Calculated properties

Ag₃Zn [P6₃/mmc] by vdW-DF-C09 (remark: doubtful: the cell and its end members may not have kept one structure) -> energy of mixing from Zn and Ag in the P63/mmc structure -60.66 meV/atom